First-principles data

cubic Al₃Co₄Fe (Im-3m, no. 229); DFT (PBE); enthalpy of formation: -0.45 eV per atom
tetragonal CuRh₅Sc₂B₂ (P4/mbm, no. 127); r2SCAN meta-GGA; enthalpy of formation: -0.78 eV per atom
Mg(O2)2 (I41/a); r2SCAN meta-GGA; enthalpy of formation: -0.78 eV per atom
monoclinic NiTa₂Si₂ (C2/m, no. 12); r2SCAN meta-GGA; enthalpy of formation: -0.67 eV per atom
monoclinic Mo₈O₂₃ (P2/c, no. 13), nonmagnetic calculation; r2SCAN+rVV10; enthalpy of formation: -2.10 eV per atom; vs lab value: Mo8O23 (P2/c): formation enthalpy = -5823.8 kJ/mol (298 K)
orthorhombic Nb₃Hf₂BC₄ (Cmcm, no. 63); r2SCAN meta-GGA; enthalpy of formation: -0.85 eV per atom
monoclinic InSc₂Cl₅F₂ (C2/m, no. 12); r2SCAN+rVV10; enthalpy of formation: -2.67 eV per atom
NaVWO6 (P-1); r2SCAN meta-GGA; enthalpy of formation: -2.41 eV per atom